First-principles data

At the mBJ level, HgMnS2 (#8) shows a magnetic moment of 0.00 Bohr magnetons per atom.
At the PET-OMAD-S (machine-learned potential) level, ordered Zr0.5Ti0.5C (#187) shows a Voigt–Reuss–Hill shear modulus of 153.0 GPa, an isotropic Young's modulus in the Voigt–Reuss–Hill (VRH) scheme of 372.3 GPa, a single-crystal elastic constant C11 of 388.6 GPa, a single-crystal elastic constant C12 of 118.4 GPa, a single-crystal elastic constant C13 of 137.7 GPa and a single-crystal elastic constant C33 of 408.1 GPa.
At the PW91 level, Re2S3Se (P3m1) shows a DOS near EF (about ±0.2 eV) of 0.768 states/eV per atom.
At the PBE level, BaHfInSi2 (#65) shows a mass density of 6.594 g/cc, an average nearest-neighbor distance ⟨dNN⟩ of 2.778 Å, a unit-cell parameter a of 10.94 Å, a lattice constant b of 11.50 Å, a unit-cell parameter c of 3.897 Å and an average first-shell bond length around the Si site of 2.697 Å.